Simulation summary

According to DD-r2SCAN, a nearest-neighbor $\mathrm{O_{C}}$–$\mathrm{V_{C}}$ pair in 4H-silicon carbide (at the h site of C and the k site of C, spin moment 0 μB in charge state +2 and 1 μB in charge state +1) has a (+2/+1) CTL above the VBM of 1.36 eV and a (+2/+1) CTL below the CBM of 2.15 eV.